compound; space group; system; lab value; theory; remark; result
Fe2In; P-3m1, trigonal; -; -; PET-OMat-S (machine-learned potential); -; "Hill-averaged shear modulus GH 50.10 GPa; polycrystalline Young's modulus (Hill) 131.6 GPa; elastic constant C11 216.9 GPa; elastic constant C12 79.03 GPa; elastic constant C13 59.38 GPa; elastic constant C33 230.8 GPa"
ordered InP0.5As0.5; R-3m, rhombohedral; -; -; GFN1-xTB (tight binding); -; "Hill-averaged shear modulus GH 16.65 GPa; polycrystalline Young's modulus (Hill) 44.93 GPa; elastic constant C11 60.24 GPa; elastic constant C12 35.68 GPa; elastic constant C13 37.28 GPa; elastic constant C33 131.6 GPa"
Ga2Al4As3Sb3; P3m1; -; -; PBEsol; -; "Hill-averaged shear modulus GH 31.62 GPa; polycrystalline Young's modulus (Hill) 80.46 GPa; elastic constant C11 104.3 GPa; elastic constant C12 38.35 GPa; elastic constant C13 31.58 GPa; elastic constant C33 118.3 GPa"
carbon dioxide (CO2); P42/mnm, tetragonal; under 4 GPa; CO2 (solid, Pa-3) at ambient pressure: Young's modulus = 13.12 GPa (80 K); BEEF-vdW; -; "Hill-averaged shear modulus GH 6.34 GPa; polycrystalline Young's modulus (Hill) 17.64 GPa; elastic constant C11 28.88 GPa; elastic constant C12 27.36 GPa; elastic constant C13 23.09 GPa"
Zn5STe4; I-4; -; -; Stillinger-Weber (force field); -; "Hill-averaged shear modulus GH 26.72 GPa; polycrystalline Young's modulus (Hill) 71.11 GPa; elastic constant C11 104.7 GPa; elastic constant C12 53.96 GPa; elastic constant C13 54.51 GPa; elastic constant C33 94.43 GPa"
Ag3Co5Sn4Zr4; P-43m, cubic; -; -; PET-OMat-S (machine-learned potential); -; "Hill-averaged shear modulus GH 24.34 GPa; polycrystalline Young's modulus (Hill) 68.74 GPa; elastic constant C11 140.2 GPa; elastic constant C12 125.0 GPa; elastic constant C44 50.28 GPa; Poisson's ratio from the Hill-averaged bulk and shear moduli 0.412"
Hf3Rh4V; I4/mmm, tetragonal; -; -; r2SCAN; doubtful; "Hill-averaged shear modulus GH 29.30 GPa; polycrystalline Young's modulus (Hill) 83.55 GPa; elastic constant C11 235.0 GPa; elastic constant C12 137.1 GPa; elastic constant C13 187.3 GPa; elastic constant C33 220.5 GPa"
Cr7O12Sr; Im-3, cubic; -; -; MACE-MPA-0 (machine-learned potential); -; "Hill-averaged shear modulus GH 61.76 GPa; polycrystalline Young's modulus (Hill) 166.2 GPa; elastic constant C11 293.8 GPa; elastic constant C12 122.4 GPa; elastic constant C44 49.49 GPa; Poisson's ratio from the Hill-averaged bulk and shear moduli 0.346"
P3Rh4Sr; P4/mmm, tetragonal; -; -; MACE-MPA-0 (machine-learned potential); -; "Hill-averaged shear modulus GH 38.41 GPa; polycrystalline Young's modulus (Hill) 100.8 GPa; elastic constant C11 205.4 GPa; elastic constant C12 93.63 GPa; elastic constant C13 49.87 GPa; elastic constant C33 92.09 GPa"
cesium tetrafluoromanganate(II) (Cs2MnF4); I4/mmm, tetragonal; -; -; N12; -; "Hill-averaged shear modulus GH 15.98 GPa; polycrystalline Young's modulus (Hill) 41.35 GPa; elastic constant C11 63.15 GPa; elastic constant C12 24.95 GPa; elastic constant C13 20.17 GPa; elastic constant C33 47.72 GPa"
Hg2Mg3SSe4; R3m, rhombohedral; -; -; PET-MAD-S 1.6 (machine-learned potential); -; "Hill-averaged shear modulus GH 15.42 GPa; polycrystalline Young's modulus (Hill) 41.79 GPa; elastic constant C11 73.58 GPa; elastic constant C12 37.62 GPa; elastic constant C13 33.53 GPa; elastic constant C33 77.33 GPa"
Co9Fe7; I4/mmm, tetragonal; -; -; EAM (force field); -; "Hill-averaged shear modulus GH 42.33 GPa; polycrystalline Young's modulus (Hill) 115.9 GPa; elastic constant C11 159.6 GPa; elastic constant C12 143.3 GPa; elastic constant C13 138.7 GPa; elastic constant C33 169.1 GPa"
Co2Mg2Sn; P4/mbm, tetragonal; -; -; r2SCAN; doubtful; "Hill-averaged shear modulus GH 27.91 GPa; polycrystalline Young's modulus (Hill) 74.67 GPa; elastic constant C11 123.5 GPa; elastic constant C12 83.40 GPa; elastic constant C13 42.53 GPa; elastic constant C33 115.0 GPa"
Mg2Rb4SiSn; Amm2, orthorhombic; -; -; PBEsol; -; "Hill-averaged shear modulus GH 7.14 GPa; polycrystalline Young's modulus (Hill) 18.23 GPa; Poisson's ratio from the Hill-averaged bulk and shear moduli 0.276; longitudinal wave velocity of the polycrystalline aggregate 2.855 km s⁻¹; transverse acoustic velocity vT in polycrystalline form 1.587 km s⁻¹; Debye temperature (elastic) 154.7 K"
ordered BaSe0.8Te0.2; I4/m, tetragonal; -; -; PET-OMAD-S+D3(BJ) (machine-learned potential); -; "Hill-averaged shear modulus GH 20.90 GPa; polycrystalline Young's modulus (Hill) 53.54 GPa; elastic constant C11 89.63 GPa; elastic constant C12 22.79 GPa; elastic constant C13 10.24 GPa; elastic constant C33 100.8 GPa"
V2MoCoIr2Si3; Amm2; -; -; MACE-MPA-0 (machine-learned potential); -; "Hill-averaged shear modulus GH 97.76 GPa; polycrystalline Young's modulus (Hill) 258.5 GPa; Poisson's ratio from the Hill-averaged bulk and shear moduli 0.322; longitudinal wave velocity of the polycrystalline aggregate 6.072 km s⁻¹; transverse acoustic velocity vT in polycrystalline form 3.110 km s⁻¹; Debye temperature (elastic) 438.4 K"
CaIn2GeO6; R-3; -; -; MACE-MPA-0 (machine-learned potential); -; "Hill-averaged shear modulus GH 52.47 GPa; polycrystalline Young's modulus (Hill) 131.7 GPa; elastic constant C11 245.0 GPa; elastic constant C12 92.80 GPa; elastic constant C13 30.78 GPa; elastic constant C33 104.1 GPa"
Fe3Pd4; R3, rhombohedral; -; -; MACE-MPA-0 (machine-learned potential); -; "Hill-averaged shear modulus GH 53.29 GPa; polycrystalline Young's modulus (Hill) 143.9 GPa; elastic constant C11 257.4 GPa; elastic constant C12 113.0 GPa; elastic constant C13 109.4 GPa; elastic constant C33 268.0 GPa"
ordered Sr0.75Ca0.25O; Pm-3m, cubic; -; -; r2SCAN; -; "Hill-averaged shear modulus GH 64.19 GPa; polycrystalline Young's modulus (Hill) 158.2 GPa; elastic constant C11 194.8 GPa; elastic constant C12 50.11 GPa; elastic constant C44 59.27 GPa"
Co3Fe3Ni4; P3m1, trigonal; -; -; MACE-MPA-0 (machine-learned potential); -; "Hill-averaged shear modulus GH 69.86 GPa; polycrystalline Young's modulus (Hill) 185.2 GPa; elastic constant C11 277.1 GPa; elastic constant C12 147.1 GPa; elastic constant C13 98.07 GPa; elastic constant C33 354.8 GPa"
La6HfSc2; C2/m; C2/m order with 67% unlike pairs; -; SevenNet-0 (machine-learned potential); -; "Hill-averaged shear modulus GH 4.37 GPa; polycrystalline Young's modulus (Hill) 12.54 GPa; max. Γ phonon freq. (computed cell) 116.6 cm-1; energy relative to the Immm ordering 0.571 meV per atom; Poisson's ratio from the Hill-averaged bulk and shear moduli 0.436; longitudinal wave velocity of the polycrystalline aggregate 2.462 km s⁻¹"
BiN3Pt2; P21, monoclinic; -; -; PET-MAD-S 1.6 (machine-learned potential); -; "Hill-averaged shear modulus GH 35.09 GPa; polycrystalline Young's modulus (Hill) 93.48 GPa; Poisson's ratio from the Hill-averaged bulk and shear moduli 0.332; longitudinal wave velocity of the polycrystalline aggregate 3.502 km s⁻¹; transverse acoustic velocity vT in polycrystalline form 1.757 km s⁻¹; Debye temperature (elastic) 234.8 K"
Fe3Mn; R-3m, rhombohedral; -; -; MEAM (force field); -; "Hill-averaged shear modulus GH 80.08 GPa; polycrystalline Young's modulus (Hill) 206.8 GPa; elastic constant C11 296.2 GPa; elastic constant C12 109.2 GPa; elastic constant C13 88.06 GPa; elastic constant C33 322.5 GPa"
BGa3P4; Amm2, orthorhombic; -; -; MACE-MPA-0 (machine-learned potential); -; "Hill-averaged shear modulus GH 43.32 GPa; polycrystalline Young's modulus (Hill) 111.1 GPa; Poisson's ratio from the Hill-averaged bulk and shear moduli 0.282; estimated Vickers hardness (empirical correlation) 6.541 GPa; longitudinal wave velocity of the polycrystalline aggregate 6.068 km s⁻¹; transverse acoustic velocity vT in polycrystalline form 3.343 km s⁻¹"
AuBaSn; Pmmm, orthorhombic; -; -; PET-OMat-S (machine-learned potential); -; "Hill-averaged shear modulus GH 15.28 GPa; polycrystalline Young's modulus (Hill) 40.64 GPa; Poisson's ratio from the Hill-averaged bulk and shear moduli 0.330; longitudinal wave velocity of the polycrystalline aggregate 2.810 km s⁻¹; transverse acoustic velocity vT in polycrystalline form 1.417 km s⁻¹; Debye temperature (elastic) 147.6 K"
CMoV2; Cmcm, orthorhombic; -; -; MACE-MPA-0 (machine-learned potential); -; "Hill-averaged shear modulus GH 81.79 GPa; polycrystalline Young's modulus (Hill) 221.3 GPa; Poisson's ratio from the Hill-averaged bulk and shear moduli 0.353; longitudinal wave velocity of the polycrystalline aggregate 6.871 km s⁻¹; transverse acoustic velocity vT in polycrystalline form 3.275 km s⁻¹; Debye temperature (elastic) 486.9 K"
AsBi3Ga3In; Amm2, orthorhombic; same cell size and shape as InGa3AsSb3; -; r2SCAN; -; "Hill-averaged shear modulus GH 24.01 GPa; polycrystalline Young's modulus (Hill) 64.13 GPa; Poisson's ratio from the Hill-averaged bulk and shear moduli 0.335; longitudinal wave velocity of the polycrystalline aggregate 3.619 km s⁻¹; transverse acoustic velocity vT in polycrystalline form 1.801 km s⁻¹; Debye temperature (elastic) 196.4 K"
UAs; Fm-3m; -; -; SevenNet-l3i5 (machine-learned potential); -; "Hill-averaged shear modulus GH 30.35 GPa; polycrystalline Young's modulus (Hill) 81.94 GPa; elastic constant C11 240.6 GPa; elastic constant C12 16.04 GPa; elastic constant C44 7.19 GPa; Poisson's ratio from the Hill-averaged bulk and shear moduli 0.350"
Cd5SSeTe3; R3m, rhombohedral; -; -; Stillinger-Weber (force field); -; "Hill-averaged shear modulus GH 24.21 GPa; polycrystalline Young's modulus (Hill) 62.08 GPa; elastic constant C11 81.33 GPa; elastic constant C12 31.53 GPa; elastic constant C13 28.88 GPa; elastic constant C33 86.63 GPa"
BiNbO4; I41/amd; -; -; PET-MAD-S 1.6 (machine-learned potential); -; "Hill-averaged shear modulus GH 34.79 GPa; polycrystalline Young's modulus (Hill) 94.74 GPa; elastic constant C11 201.2 GPa; elastic constant C12 46.61 GPa; elastic constant C13 78.98 GPa; elastic constant C33 223.6 GPa"
AsC2Mn4Ni; P-6m2, hexagonal; -; -; PET-OMat-S (machine-learned potential); -; "Hill-averaged shear modulus GH 30.81 GPa; polycrystalline Young's modulus (Hill) 86.70 GPa; elastic constant C11 241.4 GPa; elastic constant C12 107.1 GPa; elastic constant C13 118.0 GPa; elastic constant C33 229.1 GPa"
CdCs4MgPb2; C2/m, monoclinic; -; -; PET-MAD-S 1.6+D3(BJ) (machine-learned potential); -; "Hill-averaged shear modulus GH 4.73 GPa; polycrystalline Young's modulus (Hill) 12.10 GPa; Poisson's ratio from the Hill-averaged bulk and shear moduli 0.279; longitudinal wave velocity of the polycrystalline aggregate 1.815 km s⁻¹; transverse acoustic velocity vT in polycrystalline form 1.004 km s⁻¹; Debye temperature (elastic) 91.71 K"